{"formula": "ordered W₀.₅Mo₀.₅S₁.₅Te₀.₅", "sg": "P3m1", "xc": "HSE06@PBE", "calculated widest gap near the Fermi level [eV]": 0.922, "calculated gap between filled and empty levels [eV]": 0.922}
{"formula": "Si₂CGe", "sg": "R3m", "case": "Geᵢ⁰ center, 28-atom cell", "xc": "DFT-PBEsol", "largest shift of a host atom [Å]": 1.655}